Task: estimate the HSE06 result for Au₂Ba [P6/mmm, #191] (cell parameters taken from BaGe₂).
Answer: calculated band gap 0.00 eV

Task: estimate the HSE06 result for HgZn₅S₆ [P1, #1].
Answer: calculated band gap 2.11 eV

Task: estimate the LDA result for tungsten ditelluride [P-6m2, #187] ((0001) in-plane biaxial strain of -1.5%, no out-of-plane cell relaxation).
Answer: calculated band gap 0.91 eV
As measured, WTe2 (1T', 6-layer polytype) has a band gap of 0.06 eV (quantum spin Hall monolayer on bilayer graphene/6H-SiC, ARPES).

Task: estimate the v2-sregTM result for Ni₂RuTi₂Si₅ [I4mm, #107] (I4mm-ordered, unlike-pair fraction 69%).
Answer: calculated band gap 0.00 eV

Q: What does HSE06 give for CaTiF6 [Fm-3m] (on the lattice of CaWF6)?
A: The calculated band gap is 6.84 eV.

Task: estimate the GW (G0W0 from r2SCAN) result for C₈H₄N₂S₂ [P2₁/c, #14].
Answer: calculated band gap 5.09 eV

Task: estimate the PBEsol result for SC16 gallium arsenide [Pa-3, #205] ((001) in-plane biaxial strain of +2.4%, no out-of-plane cell relaxation).
Answer: calculated band gap 0.00 eV
Experimentally, unstrained GaAs (F-43m) has a band gap of 1.42 eV (300 K).

Q: What does vdW-DF3-opt1 give for Al₅PdLa [P4/mmm, #123]?
A: The calculated band gap is 0.00 eV.

Q: What does HSE06 give for AgNiCo₃Nb [R3m, #160] (under 2 GPa pressure)?
A: The calculated band gap is 0.00 eV.

Q: What does HSE06 give for SbSO [I4/mmm, #139] (cell parameters taken from BiSO)?
A: The calculated band gap is 0.48 eV.

Task: estimate the HSE06 result for indium phosphate [P6₂22, #180].
Answer: calculated band gap 5.04 eV
Experiment gives InPO4 (orthorhombic, Cmcm) a band gap of 4.5 eV.

Task: estimate the LDA+U result for SrBi2TiO6 [R3].
Answer: calculated band gap 2.72 eV